First-principles data

Q: What does DFT (r2SCAN) give for BaS3 (Aea2) (-2.4% uniaxial strain along [010])?
A: The energy relative to the unstrained structure is 1.272 meV per atom and the σ (uniaxial, tension positive) is -0.533 GPa.

Q: What does DFT (r2SCAN) give for rhombohedral Al4 S1 Sb4 Zn1 (No. 160) (+2.25% shear strain between [0001] and [1-100])?
A: The energy relative to the unstrained structure is 1.185 meV per atom and the τ is 0.605 GPa.

Q: What does DFT (PBEsol) give for TaNO (C2/m) (-1.6% biaxial strain in the (001) plane)?
A: The energy relative to the unstrained structure is 10.53 meV per atom and the mean biaxial stress (tension positive) is -7.896 GPa.

Task: estimate the PET-MAD-S 1.6 (machine-learned potential) result for SnGe12Si3 (P3m1) (-3% biaxial strain in the (0001) plane).
Answer: energy relative to the unstrained structure 20.35 meV per atom and mean biaxial stress (tension positive) -4.963 GPa

Q: What does MACE-MPA-0+D3(BJ) (machine-learned potential) give for YGaAl2N4 (Pmm2) (+3.6% uniaxial strain along [010], other dimensions held)?
A: The energy relative to the unstrained structure is 13.22 meV per atom and the σ (uniaxial, tension positive) is 9.057 GPa.

Q: What does MS-PBEl give for chalcopyrite CuBSe₂ (+3% uniaxial strain along [110], other dimensions held)?
A: The energy relative to the unstrained structure is 6.729 meV per atom and the σ (uniaxial, tension positive) is 4.748 GPa.

Task: estimate the DFT (r2SCAN) result for BaSrAsI (R3m) (-1.6% biaxial strain in the (11-20) plane).
Answer: energy relative to the unstrained structure 3.503 meV per atom and mean biaxial stress (tension positive) -0.918 GPa

Task: estimate the MACE-MPA-0+D3(BJ) (machine-learned potential) result for rhombohedral Cs1 La1 Te2 (No. 160) (+2.4% uniaxial strain along [11-20], other dimensions held).
Answer: energy relative to the unstrained structure 3.521 meV per atom and σ (uniaxial, tension positive) 1.099 GPa

Task: estimate the DFT (PBEsol) result for monoclinic Ag2 Ga2 S1 Se3 (No. 5) (-0.8% biaxial strain in the (001) plane).
Answer: energy relative to the unstrained structure 0.699 meV per atom and mean biaxial stress (tension positive) -0.596 GPa

Task: estimate the DFT (PBEsol) result for TiNi2 (Cmcm) (+1% uniaxial strain along [010]).
Answer: energy relative to the unstrained structure 0.572 meV per atom and σ (uniaxial, tension positive) 1.719 GPa

Task: estimate the r2SCAN+D3(BJ) result for Al4P2AsSb (R3m) (+3% biaxial strain in the (0001) plane).
Answer: energy relative to the unstrained structure 20.75 meV per atom and mean biaxial stress (tension positive) 4.645 GPa

Q: What does DFT (LDA) give for hexagonal Mo2 Se2 Te4 W1 (No. 187) (-1.5% biaxial strain in the (0001) plane)?
A: The energy relative to the unstrained structure is 6.546 meV per atom and the mean biaxial stress (tension positive) is -2.981 GPa.

Task: estimate the SCAN result for tetragonal P2 Sn1 Zn1 (No. 115) (+1.6% biaxial strain in the (001) plane, other dimensions held).
Answer: energy relative to the unstrained structure 5.994 meV per atom and mean biaxial stress (tension positive) 2.754 GPa

Q: What does DFT (r2SCAN) give for orthorhombic O2 Sr1 (No. 63) (-2% uniaxial strain along [100])?
A: The energy relative to the unstrained structure is 0.229 meV per atom and the σ (uniaxial, tension positive) is -0.207 GPa.

Task: estimate the DFT (PBEsol) result for rhombohedral F6 Pd1 Ru1 (No. 148) (-1% biaxial strain in the (0001) plane).
Answer: energy relative to the unstrained structure 0.321 meV per atom and mean biaxial stress (tension positive) -0.455 GPa

Q: What does SG4 give for MgCd4Te5 (R3m) (+2.25% uniaxial strain along [1-100], other dimensions held)?
A: The energy relative to the unstrained structure is 2.865 meV per atom and the σ (uniaxial, tension positive) is 1.339 GPa.